First-principles data

## RbInW<sub>2</sub>O<sub>8</sub> (P-3m1, trigonal)
r2SCAN results
first-order pressure coefficient of the electronic gap: 23.0 meV/GPa
calculated ∂E<sub>g</sub>/∂(ln V): -0.61 eV
calculated V(∂E<sub>g</sub>^dir/∂V): -0.85 eV
B: 26.6 GPa

## Sr<sub>2</sub>YOsO<sub>6</sub> (P2<sub>1</sub>/c, monoclinic)
r2SCAN results
first-order pressure coefficient of the electronic gap: -5.8 meV/GPa
calculated ∂E<sub>g</sub>/∂(ln V): 0.89 eV
calculated V(∂E<sub>g</sub>^dir/∂V): 0.82 eV
log-log slope of magnetic moment versus volume: 0.10
B: 153 GPa

## ordered Mg<sub>0.5</sub>Zn<sub>0.5</sub>S (I-42d, tetragonal)
r2SCAN results
first-order pressure coefficient of the electronic gap: 72.0 meV/GPa
calculated ∂E<sub>g</sub>/∂(ln V): -4.92 eV
calculated V(∂E<sub>g</sub>^dir/∂V): -4.92 eV
B: 68.4 GPa

## InIrS (Pmn2<sub>1</sub>, orthorhombic)
r2SCAN results
first-order pressure coefficient of the electronic gap: 5.3 meV/GPa
calculated ∂E<sub>g</sub>/∂(ln V): -0.61 eV
calculated V(∂E<sub>g</sub>^dir/∂V): -0.70 eV
B: 115 GPa